Sr3V2O8 [C2] was studied in DFT (PBEsol), where its d_min(V–first shell) equals 1.698 Å and its d_max from V to its first coordination shell equals 1.717 Å.
Within rVV10, CdS3Sn2 [Cmmm, orthorhombic] (Amm2 atomic arrangement) (remark: doubtful: it includes the strain energy of another functional's geometry) is found to have a ΔE_f of -0.58 eV per atom.
Within DFT (PBEsol), Al2As4B4PSb [Cm, monoclinic] is found to have an average volume per atom of 16.7 A^3/atom.
Within r2SCAN meta-GGA, CGaMnMo [P-3m1, trigonal] is found to have a lattice parameter along the a axis of 2.973 Å, a lattice constant c of 12.81 Å, a volumetric mass density of 7.879 g/cm^3 and an avg. NN distance r_NN of 2.206 Å.
Within PET-OMat-S (machine-learned potential), FeMg4Ni4Ru3Ti4 [P-43m, cubic] is found to have a lowest optical phonon frequency at Γ (imaginary shown as negative) of 130.9 cm⁻¹.
Within r2SCAN meta-GGA, calcium fluorotitanate (CaTiF6) [Fm-3m, cubic] (under biaxial strain of -1% in the (001) plane) (remark: doubtful) is found to have a CBM effective mass of 4.88 m_e.
Within r²SCAN+D3(BJ), SSe2 [P21, monoclinic] (under biaxial strain of -3.6% in the (001) plane) (remark: doubtful: it relaxed to a cell whose proportions differ from the given one's by over 8%) is found to have an average volume per atom of 25.2 A^3/atom.
Within rVV10, tungsten(VI) oxytetrafluoride (WOF4) [C2/c, monoclinic] (using the ReOF4 cell parameters) is found to have a bulk modulus B_0 of 20 GPa.
Within HSE06 hybrid DFT, ordered Sr5N2Se0.5S1.5 [P1, triclinic] (under biaxial strain of -1% in the (010) plane) is found to have a computed lowest direct bandgap of 1.760 eV, a direction-averaged hole mass m_h (harmonic mean) of 1.879 m_e, an E_strained − E_unstrained of 1.734 meV atom⁻¹ and a mean in-plane stress (negative in compression) of -1.108 GPa.
AgS2Te [Pmn21, orthorhombic] (under biaxial strain of +2% in the (010) plane) was studied in r2SCAN meta-GGA (remark: doubtful: the average over energy may be far from the value at the Fermi level itself, and can even change the other way), where its average DOS within approximately ±0.2 eV of the Fermi level equals 0.174 states/eV per atom.
Within HSE06 hybrid DFT, AlPd2Pt2 [I4/mmm, tetragonal] is found to have an average DOS within approximately ±0.2 eV of the Fermi level of 0.414 states/eV per atom.
Hf2NbSe6 [C2/m] was studied in r²SCAN+D3(BJ), where its lattice parameter along the a axis equals 16.46 Å, its b lattice parameter equals 3.650 Å, its lattice constant c equals 7.634 Å, its volumetric mass density equals 6.972 g/cm^3, its avg. NN distance r_NN equals 2.630 Å and its β angle of the conventional unit cell equals 106.5 °.
Nb7Ge [I4/mmm] was studied in MACE-MPA-0 (machine-learned potential), where its lowest optical phonon frequency at Γ (imaginary shown as negative) equals 90.86 cm⁻¹.
Within DFT (PBEsol), BaK2Pb2Te4 [C2/m, monoclinic] is found to have a volumetric mass density of 5.511 g/cm^3, an avg. NN distance r_NN of 3.154 Å, a lattice parameter along the a axis of 19.00 Å, a b lattice parameter of 4.540 Å, a lattice constant c of 9.059 Å and a β angle of the conventional unit cell of 118.4 °.
As2In4NSb [P-4m2, tetragonal] was studied in DFT (PBEsol), where its average volume per atom equals 25.8 A^3/atom.
Within rev-vdW-DF2, ordered Hf0.25Ti0.75Ge [Pmmm, orthorhombic] is found to have an average DOS within approximately ±0.2 eV of the Fermi level of 0.503 states/eV per atom.